Computed values

| Crystal | Symmetry | System | observed | Functional | Remark | Surface energy [J/m²] |
|---|---|---|---|---|---|---|
| NiZnSn$_{2}$ | P$\bar{3}$m1 | (10$\bar{1}$0) surface, 3.6 Å thick | - | DFT-PBEsol | - | 0.9 |
| Mn$_{3}$Sn | P6$_{3}$/mmc | (0001) surface, 4.2 Å thick | - | DFT-PBEsol | - | 1.8 |
| In$_{2}$MoO$_{6}$ | P4$_{2}$/mnm | (001) surface, 4.8 Å thick | - | DFT-r2SCAN | - | 1.6 |
| TlSbTe$_{2}$ | R$\bar{3}$m | (11$\bar{2}$0) surface, 11.2 Å thick | - | WC | doubtful: it includes the strain energy of another functional's geometry | 0.4 |
| HfTiN$_{2}$ | P4/mmm | (110) surface, 4.4 Å thick | - | DFT-PBE | - | 1.4 |
| Ti$_{2}$HfCN$_{2}$ | I4/mmm | (110) surface, 4.4 Å thick | - | DFT-r2SCAN | doubtful: it includes the strain energy of another functional's geometry | 1.6 |
| pyrite PdSe$_{2}$ | - | (100) surface, 9.3 Å thick | - | PET-OMat-S (machine-learned potential) | - | 0.2 |
| rammelsbergite (NiAs$_{2}$) | Pnnm | (010) surface, 11.5 Å thick | - | DFT-PBEsol | - | 1.2 |
| SrCaPBr | P4/mmm | (110) surface, 9.2 Å thick | - | DFT-r2SCAN | doubtful: it includes the strain energy of another functional's geometry | 0.3 |
| MgAg3 | I4/mmm | (100) surface, 8.1 Å film | - | DFT-PBEsol | - | 1.1 |
| NiAs-type NiBi | P63/mmc | (10-10) surface, 14.2 Å film | - | DFT (LDA) | doubtful: it includes the strain energy of another functional's geometry | 0.9 |
| stishovite (SiO$_{2}$) | - | (110) surface, 5.9 Å thick | SiO2 (amorphous): mean surface energy = 0.259 J/m² (296 K, heat of solution) | DFT-PBE | doubtful: it includes the strain energy of another functional's geometry | 0.7 |
| Y3AlN4 | R-3m | (11-20) surface, 6.7 Å film | - | DFT-r2SCAN | - | 1.8 |
| MgHg$_{2}$ | I4/mmm | (100) surface, 9.8 Å thick | - | DFT-PBEsol | doubtful: it includes the strain energy of another functional's geometry | 0.7 |
| SnSiO$_{4}$ | Pmn2$_{1}$ | (100) surface, 7.4 Å thick | - | DFT-PBEsol | - | 1.6 |
| trigonal Te | P3221 | (10-11) surface, 8.4 Å film | - | DFT-PBEsol | - | 0.4 |